Calculated properties

BEEF-vdW on rescaled rev-vdW-DF2 geometries predicts that I in place of one Rh atom 4.3 Å below the Rh(111) surface (remark: the same calculation in rev-vdW-DF2 missed its lab check on pure metals) has a formation energy of substitutional I on the Rh site relative to HI(g) − 1/2 H₂(g) and Rh(s) of 2.26 eV.
rev-vdW-DF2 predicts that Ru substituting for one W atom at a depth of 3.1 Å in W(100) (remark: this method missed its lab check on pure metals) has a substitution energy E_sub (Ru on the W site, elemental solid reference states) of 0.77 eV and an energy of segregation from the corresponding site 4.6 Å deep to this site (negative if favorable) of 0.21 eV.
r²SCAN+rVV10 on rescaled rev-vdW-DF2 geometries predicts that N in place of one Ti atom 4.2 Å below the Al-terminated γ-TiAl(110) surface (indices of the four-atom cell, N relaxes off the site) (remark: the same calculation in rev-vdW-DF2 missed its lab check on pure metals; the slab may have a lower magnetic state) has a reaction energy of N-for-Ti substitution by NH₃ gas, with 3/2 H₂(g) and solid Ti as by-products of 0.59 eV.
rev-vdW-DF2 predicts that In in place of one Al atom 2.1 Å below the Al/Ni-terminated NiAl(110) surface (remark: this method missed its lab check on pure metals) has a reaction energy of In-for-Al substitution by InH₃ gas, with 3/2 H₂(g) and solid Al as by-products of -0.50 eV and an energy of segregation from the corresponding site 4.2 Å deep to this site (negative if favorable) of 0.08 eV.
rev-vdW-DF2 predicts that Si-doped stepped Ru(101̄5) (one dopant atom on the Ru site 3.9 Å below the surface) (remark: this method missed its lab check on pure metals) has a substitution energy E_sub (Si on the Ru site, elemental solid reference states) of -0.39 eV.
r²SCAN+rVV10 on rescaled rev-vdW-DF2 geometries predicts that the Ru_Si defect in the topmost plane of the Si-terminated (101̄2) surface of NbSi₂ (Ru displaced from the lattice site after relaxation) (remark: the same calculation in rev-vdW-DF2 missed its lab check on pure metals) has a substitution energy E_sub (Ru on the Si site, elemental solid reference states) of 2.00 eV and an energy of segregation from the corresponding site 4.1 Å deep to this site (negative if favorable) of 0.04 eV.
BEEF-vdW on rescaled rev-vdW-DF2 geometries gives Si-terminated hexagonal MoSi₂(101̄1) with one Mo atom 4.6 Å below the surface replaced by Cl (Cl displaced from the lattice site after relaxation) (remark: the same calculation in rev-vdW-DF2 missed its lab check on pure metals; a host atom moved far off its site) a formation energy of substitutional Cl on the Mo site relative to HCl(g) − 1/2 H₂(g) and Mo(s) of 5.86 eV.
rev-vdW-DF2 predicts that N-substituted Al₃Sc(111) (one Al replaced in the terminating Al/Sc plane) (N displaced from the lattice site after relaxation) (remark: this method missed its lab check on pure metals) has a reaction energy of N-for-Al substitution by NH₃ gas, with 3/2 H₂(g) and solid Al as by-products of 0.27 eV and an energy of segregation from the corresponding site 4.9 Å deep to this site (negative if favorable) of -0.51 eV.
RPBE on rescaled rev-vdW-DF2 geometries predicts that the P_Al defect in the topmost plane of the Al-terminated (100) surface of RuAl (remark: the same calculation in rev-vdW-DF2 missed its lab check on pure metals) has a reaction energy of P-for-Al substitution by PH₃ gas, with 3/2 H₂(g) and solid Al as by-products of 0.04 eV and an energy of segregation from the corresponding site 5.8 Å deep to this site (negative if favorable) of -0.05 eV.
r²SCAN+rVV10 on rescaled rev-vdW-DF2 geometries gives Hf in place of one Ta atom 1.2 Å below the Si-terminated TaSi2(10-12) surface (remark: the same calculation in rev-vdW-DF2 missed its lab check on pure metals) a substitution energy E_sub (Hf on the Ta site, elemental solid reference states) of -0.33 eV and an energy of segregation from the corresponding site 4.2 Å deep to this site (negative if favorable) of -0.38 eV.
r²SCAN+rVV10 on rescaled rev-vdW-DF2 geometries gives C in place of one Si atom in the top plane of the Ni/Si-terminated NiSi(111) surface (axes b < a < c, C relaxes off the site) (remark: the same calculation in rev-vdW-DF2 missed its lab check on pure metals) a ΔEf(C_Si) vs. CH₄(g) − 2 H₂(g) and solid Si of 3.58 eV and an energy of segregation from the corresponding site 4.9 Å deep to this site (negative if favorable) of -0.93 eV.
rev-vdW-DF2 gives N substituting for one Al atom at a depth of 2.4 Å in Al(111) (N displaced from the lattice site after relaxation) (remark: this method missed its lab check on pure metals; metastable, as a structure with a displaced host atom lies lower) a reaction energy of N-for-Al substitution by NH₃ gas, with 3/2 H₂(g) and solid Al as by-products of 0.80 eV and an energy of segregation from the corresponding site 4.7 Å deep to this site (negative if favorable) of -0.01 eV.
BEEF-vdW on rescaled rev-vdW-DF2 geometries predicts that Hf substituting for one Pd atom at a depth of 1.9 Å in Pd(100) (remark: the same calculation in rev-vdW-DF2 missed its lab check on pure metals) has a substitution energy E_sub (Hf on the Pd site, elemental solid reference states) of -4.26 eV and an energy of segregation from the corresponding site 3.9 Å deep to this site (negative if favorable) of -0.21 eV.
RPBE on rescaled rev-vdW-DF2 geometries gives Hf substituting for one Ir atom in the first layer of the Ir(111) surface (remark: the same calculation in rev-vdW-DF2 missed its lab check on pure metals) a substitution energy E_sub (Hf on the Ir site, elemental solid reference states) of -2.65 eV and an energy of segregation from the corresponding site 4.4 Å deep to this site (negative if favorable) of -0.30 eV.
RPBE on rescaled rev-vdW-DF2 geometries predicts that Ru substituting for one Mo atom at a depth of 1.4 Å in Mo(100) (remark: the same calculation in rev-vdW-DF2 missed its lab check on pure metals) has a substitution energy E_sub (Ru on the Mo site, elemental solid reference states) of 0.51 eV and an energy of segregation from the corresponding site 4.6 Å deep to this site (negative if favorable) of 0.11 eV.
BEEF-vdW on rescaled rev-vdW-DF2 geometries gives Ti in place of one Al atom 2.3 Å below the Al-terminated θ-CuAl2(001) surface (remark: the same calculation in rev-vdW-DF2 missed its lab check on pure metals) a substitution energy E_sub (Ti on the Al site, elemental solid reference states) of -0.18 eV and an energy of segregation from the corresponding site 4.7 Å deep to this site (negative if favorable) of 0.14 eV.
RPBE on rescaled rev-vdW-DF2 geometries gives the In_Rh substitutional defect 0.8 Å beneath the Si-terminated MnP-type RhSi(011) surface (off-site relaxation of In, indices for a cell with b < a < c) (remark: the same calculation in rev-vdW-DF2 missed its lab check on pure metals) a reaction energy of In-for-Rh substitution by InH₃ gas, with 3/2 H₂(g) and solid Rh as by-products of -0.10 eV.
r²SCAN+rVV10 on rescaled rev-vdW-DF2 geometries gives one antimony atom incorporated on the zirconium sublattice of ZrSi₂ at 1.1 Å below the silicon-terminated (021) face (axes c < a < b, Sb relaxes off the site) (remark: the same calculation in rev-vdW-DF2 missed its lab check on pure metals) a reaction energy of Sb-for-Zr substitution by SbH₃ gas, with 3/2 H₂(g) and solid Zr as by-products of 1.76 eV.
BEEF-vdW on rescaled rev-vdW-DF2 geometries gives one silver atom incorporated on the titanium sublattice of C54-type TiSi₂ at 4.7 Å below the silicon-terminated (111) face (axis convention a < b < c) (remark: the same calculation in rev-vdW-DF2 missed its lab check on pure metals; the clean surface is partly reconstructed) a substitution energy E_sub (Ag on the Ti site, elemental solid reference states) of 3.62 eV.
r²SCAN+rVV10 on rescaled rev-vdW-DF2 geometries gives the Sb_Al defect in the topmost plane of the Al-terminated (110) surface of Al₃Ti (remark: the same calculation in rev-vdW-DF2 missed its lab check on pure metals) a reaction energy of Sb-for-Al substitution by SbH₃ gas, with 3/2 H₂(g) and solid Al as by-products of -2.19 eV and an energy of segregation from the corresponding site 5.4 Å deep to this site (negative if favorable) of -1.13 eV.
RPBE on r²SCAN geometries gives substitutional Ir on the Zr site in amorphous Cu₅₀Zr₅₀ (site-averaged) (remark: not checked against measurements; a learned potential made the glass; only 1 site gave a value) a site-substitution energy against elemental bulk Ir and Zr of -0.59 eV.
BEEF-vdW on rescaled rev-vdW-DF2 geometries gives substitutional W on one Al site 4.0 Å below the Al-terminated Al₃Ta(110) surface (remark: the same calculation in rev-vdW-DF2 missed its lab check on pure metals) a substitution energy E_sub (W on the Al site, elemental solid reference states) of 1.61 eV.
rev-vdW-DF2 predicts that Ge substituting for one Cu atom in the first layer of the Cu(110) surface (remark: this method missed its lab check on pure metals) has a substitution energy E_sub (Ge on the Cu site, elemental solid reference states) of -0.73 eV and an energy of segregation from the corresponding site 3.7 Å deep to this site (negative if favorable) of -0.79 eV.
PBEsol on r²SCAN geometries predicts that substitutional Au on the Cu site in amorphous Cu₅₀Ta₅₀ (site-averaged) (remark: not checked against measurements; a learned potential made the glass; only 2 sites gave a value) has a site-substitution energy against elemental bulk Au and Cu of -0.07 eV.
RPBE on rescaled rev-vdW-DF2 geometries gives Mo in place of one Al atom 2.1 Å below the Al/Co-terminated CoAl(110) surface (remark: the same calculation in rev-vdW-DF2 missed its lab check on pure metals) a substitution energy E_sub (Mo on the Al site, elemental solid reference states) of 1.08 eV and an energy of segregation from the corresponding site 4.1 Å deep to this site (negative if favorable) of -0.55 eV.
rev-vdW-DF2 predicts that oxygen replacing one tantalum atom 3.7 Å below the nitrogen-terminated (101̄1) face of ε-phase TaN (O displaced from the lattice site after relaxation) (remark: this method missed its lab check on pure metals; metastable, as a structure with a displaced host atom lies over 1 eV lower) has a reaction energy for substituting O for Ta, consuming H₂O(g) and releasing H₂(g) and Ta(s) of 3.78 eV.
BEEF-vdW on rescaled rev-vdW-DF2 geometries predicts that Mo in place of one Co atom in the top plane of the ferromagnetic Co(0001) surface (remark: the same calculation in rev-vdW-DF2 missed its lab check on pure metals) has an E_f(Mo_Co) vs. solid Mo and FM bulk Co of 0.97 eV and an energy of segregation from the corresponding site 4.0 Å deep to this site (negative if favorable) of 0.18 eV.